Computed values

hexagonal Ta5N6 (P63/mcm) was studied in Ziman's formula (on r2SCAN's electron-phonon coupling, with PBEsol's spin-orbit correction), where its rise of the phonon-limited resistivity with temperature at 300 K in r2SCAN, with any correction for spin-orbit coupling equals 0.402 % per K.
tetragonal HfNi2Al5 (I4/mmm) was studied in Ziman's formula (on r2SCAN's electron-phonon coupling, with PBEsol's spin-orbit correction), where its rise of the phonon-limited resistivity with temperature at 300 K in r2SCAN, with any correction for spin-orbit coupling equals 0.386 % per K.
Within Ziman's formula (on r2SCAN's electron-phonon coupling, with PBEsol's spin-orbit correction), orthorhombic PdSnSe2 (Pmn21) is found to have a rise of the phonon-limited resistivity with temperature at 300 K in r2SCAN, with any correction for spin-orbit coupling of 0.352 % per K.
NiAs-type scandium monotelluride was studied in Ziman's formula (on r2SCAN's electron-phonon coupling, with PBEsol's spin-orbit correction), where its rise of the phonon-limited resistivity with temperature at 300 K in r2SCAN, with any correction for spin-orbit coupling equals 0.359 % per K.
Within Ziman's formula (on r2SCAN's electron-phonon coupling, with PBEsol's spin-orbit correction), orthorhombic ScPtGe (Pnma) is found to have a rise of the phonon-limited resistivity with temperature at 300 K in r2SCAN, with any correction for spin-orbit coupling of 0.356 % per K.
tetragonal Hf8N5 (P-4m2) was studied in Ziman's formula (on r2SCAN's electron-phonon coupling, with PBEsol's spin-orbit correction), where its rise of the phonon-limited resistivity with temperature at 300 K in r2SCAN, with any correction for spin-orbit coupling equals 0.403 % per K.
hexagonal Ba2PdSn3 (P6/mmm) (spin-orbit: if heavy) was studied in Ziman's formula (on r2SCAN's electron-phonon coupling, with PBEsol's spin-orbit correction), where its rise of the phonon-limited resistivity with temperature at 300 K in r2SCAN, with any correction for spin-orbit coupling equals 0.341 % per K.
tetragonal Rh5Pt4 (I4/mmm) was studied in Ziman's formula (on r2SCAN's electron-phonon coupling, with PBEsol's spin-orbit correction), where its rise of the phonon-limited resistivity with temperature at 300 K in r2SCAN, with any correction for spin-orbit coupling equals 0.360 % per K.
Pt3S4 (R-3m) was studied in Ziman's formula (on r2SCAN's electron-phonon coupling, with PBEsol's spin-orbit correction), where its rise of the phonon-limited resistivity with temperature at 300 K in r2SCAN, with any correction for spin-orbit coupling equals 0.371 % per K.
Nb5W (Cmmm) was studied in Ziman's formula (on r2SCAN's electron-phonon coupling, with PBEsol's spin-orbit correction), where its rise of the phonon-limited resistivity with temperature at 300 K in r2SCAN, with any correction for spin-orbit coupling equals 0.359 % per K.
Within Ziman's formula (on r2SCAN's electron-phonon coupling, with PBEsol's spin-orbit correction), orthorhombic NaCuSn2 (Cmcm) is found to have a rise of the phonon-limited resistivity with temperature at 300 K in r2SCAN, with any correction for spin-orbit coupling of 0.343 % per K.
Within Ziman's formula (on r2SCAN's electron-phonon coupling, with PBEsol's spin-orbit correction), tetragonal TiTaC2 (P4/mmm) is found to have a rise of the phonon-limited resistivity with temperature at 300 K in r2SCAN, with any correction for spin-orbit coupling of 0.455 % per K.
monoclinic Ba2Rh2Sn (C2/c) was studied in Ziman's formula (on r2SCAN's electron-phonon coupling, with PBEsol's spin-orbit correction), where its rise of the phonon-limited resistivity with temperature at 300 K in r2SCAN, with any correction for spin-orbit coupling equals 0.342 % per K.
orthorhombic CaAuSn (Imm2) was studied in Ziman's formula (on r2SCAN's electron-phonon coupling, with PBEsol's spin-orbit correction), where its rise of the phonon-limited resistivity with temperature at 300 K in r2SCAN, with any correction for spin-orbit coupling equals 0.346 % per K.
Within Ziman's formula (on r2SCAN's electron-phonon coupling, with PBEsol's spin-orbit correction), ScHf3Si4 (Pm) is found to have a rise of the phonon-limited resistivity with temperature at 300 K in r2SCAN, with any correction for spin-orbit coupling of 0.395 % per K.
trigonal LiHf3Te6 (P-3m1) was studied in Ziman's formula (on r2SCAN's electron-phonon coupling, with PBEsol's spin-orbit correction), where its rise of the phonon-limited resistivity with temperature at 300 K in r2SCAN, with any correction for spin-orbit coupling equals 0.341 % per K.
ZrSi2-type hafnium digermanide was studied in Ziman's formula (on r2SCAN's electron-phonon coupling, with PBEsol's spin-orbit correction), where its rise of the phonon-limited resistivity with temperature at 300 K in r2SCAN, with any correction for spin-orbit coupling equals 0.362 % per K.
tetragonal TaNi5Zn2 (I4/mmm) was studied in Ziman's formula (on r2SCAN's electron-phonon coupling, with PBEsol's spin-orbit correction), where its rise of the phonon-limited resistivity with temperature at 300 K in r2SCAN, with any correction for spin-orbit coupling equals 0.366 % per K.
Within Ziman's formula (on r2SCAN's electron-phonon coupling, with PBEsol's spin-orbit correction), tetragonal RbAu3In4 (P4/mmm) is found to have a rise of the phonon-limited resistivity with temperature at 300 K in r2SCAN, with any correction for spin-orbit coupling of 0.340 % per K.
Within Ziman's formula (on r2SCAN's electron-phonon coupling, with PBEsol's spin-orbit correction), tetragonal Sc3As2Te (I4/mmm) is found to have a rise of the phonon-limited resistivity with temperature at 300 K in r2SCAN, with any correction for spin-orbit coupling of 0.373 % per K.
rhombohedral Ac2PtSe (R-3m) was studied in Ziman's formula (on r2SCAN's electron-phonon coupling, with PBEsol's spin-orbit correction), where its rise of the phonon-limited resistivity with temperature at 300 K in r2SCAN, with any correction for spin-orbit coupling equals 0.341 % per K.
Within Ziman's formula (on r2SCAN's electron-phonon coupling, with PBEsol's spin-orbit correction), trigonal tin sesquiselenide (P-3m1) is found to have a rise of the phonon-limited resistivity with temperature at 300 K in r2SCAN, with any correction for spin-orbit coupling of 0.342 % per K.
Within Ziman's formula (on r2SCAN's electron-phonon coupling, with PBEsol's spin-orbit correction), cubic Li2IrGa (F-43m) is found to have a rise of the phonon-limited resistivity with temperature at 300 K in r2SCAN, with any correction for spin-orbit coupling of 0.376 % per K.
Within Ziman's formula (on r2SCAN's electron-phonon coupling, with PBEsol's spin-orbit correction), tetragonal KIr2Sb2 (I4/mmm) is found to have a rise of the phonon-limited resistivity with temperature at 300 K in r2SCAN, with any correction for spin-orbit coupling of 0.344 % per K.